Calculated properties

the platinum germanide PtGe [R-3m, no. 166] was studied in DFT (PBEsol), where its density of states within about 0.2 eV of the Fermi energy equals 0.455 states/eV per atom and its avg. Fermi velocity v$_{F}$ equals 3.435 10⁵ m/s.